First-principles data

formula & space group & case & method & result & experiment \\
\hline
FeSnTe$_2$ & P$\bar{1}$, #2 & - & DFT-PBE & maximum magnetic moment on an individual atom 2.59 Bohr magnetons; magnetisation μ$_{0M}$ 0.00 T; energy of the lowest non-ferromagnetic order relative to the ferromagnetic state -147 meV per magnetic atom & - \\
CaSr$_2$ & P$\bar{3}$m1, #164 & - & DFT-PBEsol & E$_f$ 0.02 eV/atom & - \\
TiSiO$_4$ (titanium orthosilicate) & I4$_1$/amd, #141 & non-spin-polarized & r2SCAN+rVV10 & atomic volume 9.6 Å³/atom & - \\
rhombohedral silver bismuth diselenide & - & - & DFT-PBE & E$_f$ -0.26 eV/atom & AgBiSe2 (P-3m1): formation enthalpy = -94.1 kJ/mol, or -0.244 eV/atom (298 K, EMF) \\